Computed values

At the TASK level, a Ge monovacancy near the interface between GeO2 and Ge(001) (3.5 Å into the Ge from interface 1, at a site bonded to 4 Ge) (remark: one site in one model; shallow levels aren't counted; a nearby site is lower; a lower state of another sort isn't counted) shows a stable charge state at the Ge VBM of -1 e and a stable charge state with the Fermi level at the conduction band minimum of Ge of -3 e.
At the DFT-HSE06 level, interstitial H near the interface of HfO2 on Ge(001) (7.0 Å into the Ge from interface 1, the upper (001) face of Ge against HfO2, bonded to 2 Ge at charge +1, bonded to 1 Ge at charge -1) (remark: one site in one model; shallow levels aren't counted) shows a stable charge state at the Ge VBM of 1 e and a stable charge state with the Fermi level at the conduction band minimum of Ge of -1 e.